DFT results

At the GGA-PBE level, Co1 Ti1 [R-3m] (remark: doubtful: the cell and its end members may not have kept one structure) shows a ΔE_mix vs. P63/mmc Ti and P63/mmc Co of -350.9 meV atom⁻¹.